Formula; Case; Functional; Remark; Result
non-crystalline Ga-Zn oxide of metal composition Ga:Zn = 1:1; "Ga atom (neighbours O at 1.95, 1.96, 1.98 and 2.12 Å; H at 1.55 Å; nearest metal Ga at 2.82 Å; 1.55 Å from the defect) at interstitial H (charge -1; as H on metal; nearest metals Ga at 1.5 Å, Zn at 2.1 Å, Ga at 2.7 Å, Zn at 2.9 Å and Ga at 3.1 Å)"; HSE06 ΔSCF on r2SCAN geometries; "not checked against measurements; a learned potential made the glass; usually not the lowest form at this charge; includes a lasting rearrangement of the glass; without the cell's charged background, about 0.2 eV higher per unit of positive charge"; Ga 2p core-level binding energy shift relative to the Ga average in the defect-free film -0.25 eV
zircon (ZrSiO4); complex formed by a substitutional phosphorus impurity at the silicon site and a substitutional yttrium impurity at the zirconium site, charge +1, spin 1/2, about Cs symmetry, nucleus: Y with 8 O at 2.20 to 2.50 Å, part of the defect, 2.5 Å from the atom with the most spin; DD-PBE0 on HSE06 geometries; -; Voronoi spin population of the atom -0.005 electrons